First-principles data

With PBEsol, we obtain for a lithium atom occupying a tin lattice site in Sn₂Zr₃Se₈ (C2/m) (1-in-4 replacement) an a of 14.04 angstrom, a cell length b of 7.611 angstrom, a c-axis length of 6.634 angstrom, an average nearest-neighbor distance at the 6-coordinate dopant site of 2.824 angstrom and a change in average atomic volume of -2.814 %. Calculations on a zinc atom occupying a copper lattice site in VAu₆Cu (Pmmm) (1-in-4 replacement) with PBEsol yield an a of 4.005 angstrom, a cell length b of 4.027 angstrom, a c-axis length of 8.037 angstrom, an average nearest-neighbor distance at the 12-coordinate dopant site of 2.843 angstrom and a change in average atomic volume of 0.420 %. Calculations on CoCrFeO₄ (Imma) with r²SCAN (remark: not the ground state) yield an a of 5.868 angstrom, a cell length b of 5.924 angstrom and a c-axis length of 8.421 angstrom. With r²SCAN, we obtain for WMnPd₁₄ (P4/mmm) an a of 5.538 angstrom and a c-axis length of 7.764 angstrom.